rhombohedral TlTi2SbO6 [R3] by r2SCAN+rVV10 → volume 16 Å3/atom
tetragonal Sm2Rh2Sn [P4/mbm] by r²SCAN → ΔE_f -0.8 eV atom⁻¹
triclinic PbZr3O8 [P1] by r²SCAN → B_0 141 GPa
orthorhombic Ba2YInO5 [Ima2] by r²SCAN → net spin moment 0.0 μB/atom
tetragonal ScMn4Ga8 [I4/mmm] by r²SCAN → volume 15 Å3/atom
orthorhombic LiAlS2 [Pmc21] by r2SCAN+rVV10 → theoretical min. direct gap 3.88 eV
monoclinic Al2Si4O11 [C2/m] by PBE → theoretical min. direct gap 4.24 eV
ZrMnAl2 [P4/mmm] by r²SCAN → largest local moment 3.31 μ_B, magnetization 0.00 T, magnitude of the spin polarization at the Fermi level 0.0 %, energy of the lowest non-ferromagnetic order relative to the ferromagnetic state -3 meV per magnetic atom